DFT results

1. silver(II) oxide (space group C2/m, monoclinic): DFT-PBE net magnetization 0.00 Bohr magnetons per atom
2. TmMoO<sub>4</sub>Cl (space group C2/m, monoclinic): DFT-r2SCAN crystal density 5.19 g/cm³, energy above the convex hull of competing phases -25 meV per atom
3. Cs<sub>2</sub>PbSnF<sub>6</sub> (space group Fm-3m, cubic): DFT-r2SCAN crystal density 5.36 g/cm³, energy above the convex hull of competing phases 76 meV per atom, cohesive energy per atom 3.91 eV per atom
4. Cr2O3F (space group Pc): r2SCAN+U computed min. direct gap 0.18 eV
5. Zr5Si3C (space group P63/mcm): DFT-PBE crystal density 5.88 g/cm³, energy above the convex hull of competing phases 19 meV per atom, cohesive energy per atom 6.72 eV per atom, DOS at the Fermi level 0.63 per eV per atom
6. Mn<sub>3</sub>VO<sub>6</sub> (space group C2, monoclinic): r2SCAN+U (remark: the magnetic order is undecided) maximum magnetic moment on an individual atom 4.10 μ_B, J<sub>s</sub> 0.00 T, E(lowest non-FM order) − E(FM) -33.9 meV per magnetic atom
7. MgAl2Se4 (space group P-3m1): HSEsol computed band-gap energy 0.25 eV
8. Na<sub>2</sub>GaAlTe<sub>4</sub> (space group I-42m, tetragonal): HSEsol mean atomic volume 28.0 Å³ per atom
9. CsSr<sub>2</sub>Cl<sub>5</sub> (space group P4/mmm, tetragonal): r2SCAN+rVV10 ε<sub>p</sub> of occupied Cs states -5.65 eV, Cl p-band minimum minus Cs p-band maximum 3.70 eV
10. Br₂CuFH (space group Pnma): DFT-PBEsol computed band-gap energy 0.00 eV
11. Rb<sub>2</sub>HgZnF<sub>6</sub> (space group Fm-3m, cubic): PBE0 mean atomic volume 16.3 Å³ per atom
12. RbNi<sub>2</sub>Se<sub>2</sub> (space group I4/mmm, tetragonal): DFT-r2SCAN crystal density 5.63 g/cm³, energy above the convex hull of competing phases 54 meV per atom, cohesive energy per atom 3.65 eV per atom, DOS at the Fermi level 0.62 per eV per atom